Computed values

compound	space group	system	functional	remark	result
NiLuLiGe	F-43m, No. 216	-	EV93	doubtful	average high-frequency dielectric constant 22.17; long-wavelength refractive index n<sub>∞</sub> averaged over polarisation directions 4.708
CuPo	F-43m, No. 216	-	PBEsol+SOC	-	computed E<sub>g</sub> 0.00 eV
chalcopyrite silver gallium sulfide	-	ε<sub>biax</sub> = +0.8% in the (110) plane	r²SCAN	-	CBM effective mass 0.18 m₀
InGaAs2	P3m1	-	PET-MAD-S 1.6 (machine-learned potential)	-	enthalpy of formation -0.37 eV/atom
Fe-langasite Fe<sub>3</sub>Sr<sub>3</sub>Si<sub>2</sub>SbO<sub>14</sub>	-	collinear up-up-down state	rMGGAC	-	magnetization M 0.22 μB/atom
Rh<sub>5</sub>Hf	Cmmm, No. 65	ε<sub>biax</sub> = +1.5% in the (100) plane	PET-OMAD-S (machine-learned potential)	-	V/N 14.6 Å³ per atom
dicobalt germanide	Pnma, No. 62	-	SOGGA	-	magnetization M 0.29 μB/atom
SnRb<sub>2</sub>SeTe	P2<sub>1</sub>/m, No. 11	-	r²SCAN	doubtful	lowest photon energy hν with α ≥ 10 μm⁻¹ 1.779 eV; reflectivity R(λ = 589 nm) 26.31 %
Pu2C3-type yttrium sesquicarbide	-	uniaxial [110] strain of -2%	PET-OMat-S (machine-learned potential)	-	V/N 13.9 Å³ per atom
CrFeIr2	P2/m	-	GGA-PBEsol	-	enthalpy of formation -0.17 eV/atom
CuMn<sub>7</sub>O<sub>8</sub>	P4/mmm, No. 123	same cell size and shape as Mg<sub>7</sub>CuO<sub>8</sub>	HSE	-	computed E<sub>g</sub> 0.00 eV
Ni<sub>7</sub>W	Fm-3m, No. 225	ε = +2.4% along [111], all other strain components zero	MEAM (force field)	-	E<sub>strain</sub> 8.886 meV atom⁻¹; axial stress under uniaxial loading (tensile positive) 10.03 GPa